vanadium dioxide(M1) was studied in r²SCAN, where its energy of formation equals -2.62 eV per atom. In experiments on it, the formation enthalpy is -341.1 kcal/mol for V2O4, or -2.465 eV/atom (α, 298 K).
MgP4 [P21/c] was studied in r²SCAN, where its energy of formation equals -0.40 eV per atom.
Within optB86b-vdW, Pb₂Se₃ [C2/m, No. 12] is found to have an energy of formation of -0.34 eV per atom.
BaAu2SiSe4 [C2221] was studied in r²SCAN+rVV10, where its energy of formation equals -0.85 eV per atom.
Within r²SCAN, YCuS2 [Pnma] is found to have an energy of formation of -1.60 eV per atom.
SrMg₄Tl₂ [P4₂/mnm, No. 136] was studied in r²SCAN, where its energy of formation equals -0.22 eV per atom.
chalcopyrite silver gallium selenide was studied in r²SCAN, where its energy of formation equals -0.54 eV per atom. As measured, AgGaSe2 (I-42d) has a formation enthalpy of -239.4 kJ/mol (298 K, EMF).
Na2Pd3Sn5 [Cmc21] was studied in r²SCAN, where its energy of formation equals -0.39 eV per atom.
PrPd₂Sn₄ [Cmcm, No. 63] was studied in r²SCAN+rVV10, where its energy of formation equals -0.65 eV per atom.
Within GGA-PBEsol, Ca₃Zn [Cmcm, No. 63] is found to have an energy of formation of -0.11 eV per atom.
W2FeB2 [Immm] was studied in r²SCAN, where its energy of formation equals -0.36 eV per atom.
TiVSnC [P6₃mc, No. 186] was studied in r²SCAN, where its energy of formation equals -0.58 eV per atom.